{"compound": "Fm-3m NbN(100) on Pnma Sr2Ge(100)", "method": "r2SCAN+rVV10 with HSE06 band edges", "remark": "this method failed a lab check: a barrier's change between two metals on one substrate", "electron barrier [eV]": 0.531, "hole barrier [eV]": 0.253}
{"compound": "tetragonal Pd4Se(100)/defect chalcopyrite ZnAl2Se4(100) contact", "method": "r2SCAN+rVV10 with HSE06 band edges", "remark": "this method failed a lab check: a barrier's change between two metals on one substrate", "electron barrier [eV]": 1.65, "hole barrier [eV]": 1.58}
{"compound": "cubic TiN(100)/cubic ZrO2(111) contact", "method": "r2SCAN+rVV10 with HSE06 band edges", "remark": "this method failed a lab check: a barrier's change between two metals on one substrate", "electron barrier [eV]": 0.375, "hole barrier [eV]": 4.62, "observed": "TiN on ZrO2: Schottky barrier for electrons = 2 eV (film, in ZrO2/SrO/ZrO2 capacitor stack, approximate, internal photoemission)"}
{"compound": "P42/mnm IrO2(100) on P-4m2 AlInP2(100) [zincblende (110)], fit 2", "method": "r2SCAN+rVV10 with HSE06 band edges", "remark": "this method failed a lab check: a barrier's change between two metals on one substrate", "electron barrier [eV]": 1.64, "hole barrier [eV]": 0.546}
{"compound": "Fm-3m Ag(110) on Pnma LaScO3(001)", "method": "r2SCAN+rVV10 with HSE06 band edges", "remark": "this method failed a lab check: a barrier's change between two metals on one substrate", "electron barrier [eV]": 2.99, "hole barrier [eV]": 2.85}
{"compound": "CsCl-type SmRh(111)/orthorhombic ThSe2(001) contact", "method": "r2SCAN+rVV10 with HSE06 band edges", "remark": "this method failed a lab check: a barrier's change between two metals on one substrate; 4f levels left out", "electron barrier [eV]": 0.00555, "hole barrier [eV]": 1.05}
{"compound": "cubic TiN(100)/orthorhombic BaMgF4(010) contact, lattice match 2", "method": "r2SCAN+rVV10 with HSE06 band edges", "remark": "this method failed a lab check: a barrier's change between two metals on one substrate", "electron barrier [eV]": 1.84, "hole barrier [eV]": 7.63}
{"compound": "Fm-3m Ir(111) on R-3m Sr3P2O8(0001)", "method": "r2SCAN+rVV10 with HSE06 band edges", "remark": "this method failed a lab check: a barrier's change between two metals on one substrate", "electron barrier [eV]": 5.59, "hole barrier [eV]": 1.95}
{"compound": "Al3Sc(111)/MgO(110)", "method": "r2SCAN+rVV10 with HSE06 band edges", "electron barrier [eV]": 2.24}
{"compound": "I4/mcm Mo2B(001) on F-43m GaP(110), fit 2", "method": "r2SCAN+rVV10 with HSE06 band edges", "remark": "this method failed a lab check: a barrier's change between two metals on one substrate", "electron barrier [eV]": 1.25, "hole barrier [eV]": 0.966}
{"compound": "Pnnm NiSb2(110) on Pnma CaZrO3(001)", "method": "r2SCAN+rVV10 with HSE06 band edges", "remark": "this method failed a lab check: a barrier's change between two metals on one substrate", "electron barrier [eV]": 1.91, "hole barrier [eV]": 3.72}
{"compound": "Cmcm YGe(001) on P-43m Cu3TaSe4(110)", "method": "r2SCAN+rVV10 with HSE06 band edges", "remark": "this method failed a lab check: a barrier's change between two metals on one substrate", "electron barrier [eV]": 0.964, "hole barrier [eV]": 1.43}
{"compound": "Gd3Si5 on SiGe(001)", "method": "r2SCAN with HSE06 band edges", "remark": "4f levels left out", "electron barrier [eV]": 0.364, "hole barrier [eV]": 0.670}
{"compound": "trigonal Sb2Te(0001)/orthorhombic BaSiO3(001) contact", "method": "r2SCAN+rVV10 with HSE06 band edges", "remark": "this method failed a lab check: a barrier's change between two metals on one substrate", "electron barrier [eV]": 3.98, "hole barrier [eV]": 2.48}
{"compound": "fcc Rh(111)/palmierite-type Ba3P2O8(0001) contact, lattice match 2", "method": "r2SCAN+rVV10 with HSE06 band edges", "remark": "this method failed a lab check: a barrier's change between two metals on one substrate", "electron barrier [eV]": 5.29, "hole barrier [eV]": 1.77}
{"compound": "Td-WTe2 contact to 1L HfSe2", "method": "r2SCAN+rVV10 with HSE06 band edges", "remark": "this method failed a lab check: a barrier's change between two contacts, against spectra", "electron barrier [eV]": 0.224, "hole barrier [eV]": 0.913}